Compound	Space group	Functional	Result
double perovskite Ba<sub>2</sub>CoO<sub>6</sub>W	-	r²SCAN+U	enthalpy of formation -2.63 eV per atom
Tb2ZnSb4	P-4m2	r²SCAN+rVV10	density 7.95 g cm⁻³; decomposition energy ΔE<sub>d</sub> (compound minus competing phases) 14 meV per atom; D(E<sub>F</sub>) 0.28 per eV per atom